Computed values

formula, system, functional, Ta 5d share of the extra electron's orbital in the relaxed anion [%], Ta 6s share of the extra electron's orbital in the relaxed anion [%], root-mean-square radius of the extra electron's orbital in the relaxed anion [Å]
gaseous TaOCl2, name: dichlorooxotantalum, ωB97M-V//ωB97X-D3(BJ), 60, 37, 1.7